DFT results

crystal & symmetry & system & functional & remark & result \\
\hline
ScInAl2N4 & Pmm2 & Zn substituting for Al (site 1 of 2), 1 in 8 & HSE06 & doubtful: the cells may be in different spin or electronic states, so their differences needn't come from the stated change & calculated widest gap near the Fermi level 2.230 eV; net spin moment of the cell 0.000 μB; largest spin moment on one atom 0.000 μB \\
MgCdZn$_{2}$Te$_{4}$ & R3m & neutral cadmium-on-zinc antisite defect (site 1 of 2), 32-atom host supercell & GW (G0W0 from r²SCAN) & - & calculated widest gap near the Fermi level 2.042 eV; calculated gap between filled and empty levels 2.042 eV \\
BaH4O2Br2 & C2/c & - & r²SCAN+D3(BJ) & - & calculated widest gap near the Fermi level 5.229 eV; calculated gap between filled and empty levels 5.229 eV \\
TiGeO4 & P21212 & Ga substituting for Ge, 1 in 8 & r2SCAN & - & calculated widest gap near the Fermi level 2.627 eV; calculated gap between filled and empty levels 0.000 eV \\